crystal & case & theory & remark & IAO partial charge on C in the ground state [e] \\
\hline
SiO$_2$/4H-SiC (polar faces, model 4) & C atom (bonded to 1 C at 1.64 Å and 3 Si at 1.90 to 1.94 Å; 1.7 Å from the defect's centre; 1.3 Å into the 4H-SiC from the interface at the Si face (0001) of 4H-SiC) at a regular C-C bond with added F (charge -1; 0.2 Å into the 4H-SiC from the interface at the Si face (0001) of 4H-SiC) in a stack & HSE06 & one small model of the interface; the passivant doesn't stay bonded at the defect & -0.80 \\